{"compound": "magnesium mercury telluride (Mg2HgTe3)", "space_group": "P3_1", "system": "temperature: 900, bands: hse06, carriers: holes, doping: 19", "method": "perturbation theory (r²SCAN)", "electronic permittivity, as AMSET was given it": 6.6}
{"compound": "NaBaHgBi intermetallic", "space_group": "F-43m", "system": "temperature: 300, bands: hse06, carriers: holes, doping: 19", "method": "perturbation theory (r²SCAN)", "electronic permittivity, as AMSET was given it": 18.7}
{"compound": "Al1 Ga1 In2 Si1 Te4", "space_group": "P-3m1", "method": "perturbation theory (r²SCAN)", "electronic permittivity, as AMSET was given it": 8.5}
{"compound": "ordered In0.5Ga0.5Te", "space_group": "R3m", "system": "temperature: 600, bands: hse06, carriers: electrons, doping: 19", "method": "perturbation theory (r²SCAN)", "electronic permittivity, as AMSET was given it": 8.8}
{"compound": "zinc tin telluride (Zn2Sn3Te5)", "space_group": "R3m", "system": "temperature: 600, bands: hse06, carriers: electrons, doping: 19", "method": "perturbation theory (r²SCAN)", "electronic permittivity, as AMSET was given it": 17.7}
{"compound": "Li3 Pb1 Sb3 Te7", "space_group": "R3", "system": "temperature: 600, bands: hse06, carriers: electrons, doping: 19", "method": "perturbation theory (r²SCAN)", "electronic permittivity, as AMSET was given it": 23.3}
{"compound": "CuSbTeSe", "space_group": "Pnma", "system": "temperature: 600, bands: hse06, carriers: electrons, doping: 19", "method": "perturbation theory (r²SCAN)", "electronic permittivity, as AMSET was given it": 20.5}
{"compound": "Ba2PI", "space_group": "R-3m", "system": "temperature: 300, bands: hse06, carriers: holes, doping: 19", "method": "perturbation theory (r²SCAN)", "electronic permittivity, as AMSET was given it": 5.3}
{"compound": "lithium gold gallium telluride (LiAuGa2Te4)", "space_group": "I-4", "method": "perturbation theory (r²SCAN)", "electronic permittivity, as AMSET was given it": 9.6}
{"compound": "Au2SbAsTe2", "space_group": "Cc", "system": "temperature: 600, bands: hse06, carriers: electrons, doping: 19", "method": "perturbation theory (r²SCAN)", "electronic permittivity, as AMSET was given it": 34.0}
{"compound": "Ba3 Mg1 S3 Te2", "space_group": "P6_3/m", "system": "temperature: 600, bands: hse06, carriers: electrons, doping: 19", "method": "perturbation theory (r²SCAN)", "electronic permittivity, as AMSET was given it": 6.9}
{"compound": "Li3Ti4Ir4CuSi4", "space_group": "P-43m", "system": "temperature: 900, bands: hse06, carriers: holes, doping: 19", "method": "perturbation theory (r²SCAN)", "electronic permittivity, as AMSET was given it": 18.1}
{"compound": "Ag2 Hg1 Si1 Te4", "space_group": "Pmn2_1", "method": "perturbation theory (r²SCAN)", "electronic permittivity, as AMSET was given it": 10.6}
{"compound": "Si19C4", "space_group": "P-43n", "system": "temperature: 900, bands: hse06, carriers: holes, doping: 19", "method": "perturbation theory (r²SCAN)", "electronic permittivity, as AMSET was given it": 10.0}
{"compound": "barium lead oxide (Ba2Pb3O8)", "space_group": "C2/m", "system": "temperature: 900, bands: hse06, carriers: electrons, doping: 19", "method": "perturbation theory (r²SCAN)", "electronic permittivity, as AMSET was given it": 4.2}
{"compound": "digallium pentatelluride", "space_group": "Cmc2_1", "method": "perturbation theory (r²SCAN)", "electronic permittivity, as AMSET was given it": 13.0}
{"compound": "Al1 C1 O1 Sc1", "space_group": "R-3m", "system": "temperature: 300, bands: hse06, carriers: holes, doping: 19", "method": "perturbation theory (r²SCAN)", "electronic permittivity, as AMSET was given it": 7.8}
{"compound": "ruthenium hafnium silicide (Ru2HfSi)", "space_group": "Fm-3m", "system": "temperature: 900, bands: hse06, carriers: holes, doping: 19", "method": "perturbation theory (r²SCAN)", "electronic permittivity, as AMSET was given it": 26.5}
{"compound": "Ge2Si2BrCl", "space_group": "P-3m1", "system": "temperature: 300, bands: hse06, carriers: electrons, doping: 19", "method": "perturbation theory (r²SCAN)", "electronic permittivity, as AMSET was given it": 7.2}
{"compound": "stannite Cu2ZnSiTe4", "space_group": "I-42m", "system": "temperature: 600, bands: hse06, carriers: electrons, doping: 19", "method": "perturbation theory (r²SCAN)", "electronic permittivity, as AMSET was given it": 11.2}
{"compound": "S1 Se8", "space_group": "P2/c", "system": "temperature: 600, bands: hse06, carriers: holes, doping: 19", "method": "perturbation theory (r²SCAN)", "electronic permittivity, as AMSET was given it": 8.5}
{"compound": "Ag3 Ge5 P6", "space_group": "I-43m", "system": "temperature: 900, bands: hse06, carriers: electrons, doping: 19", "method": "perturbation theory (r²SCAN)", "electronic permittivity, as AMSET was given it": 15.9}
{"compound": "PtI2", "space_group": "R-3", "method": "perturbation theory (r²SCAN)", "electronic permittivity, as AMSET was given it": 6.8}
{"compound": "ordered Cd0.5Zn0.5Sb2", "space_group": "P4_1", "system": "temperature: 600, bands: hse06, carriers: electrons, doping: 19", "method": "perturbation theory (r²SCAN)", "electronic permittivity, as AMSET was given it": 12.7}